Simulation summary

| Formula | Symmetry | Case | experiment | Theory | Work function [eV] |
|---|---|---|---|---|---|
| orthorhombic PtSi | Pnma | (010) surface, 3.6 Å film | PtSi (Pnma): work function = 5.4 eV (300 K) | DFT (LDA) | 5.17 |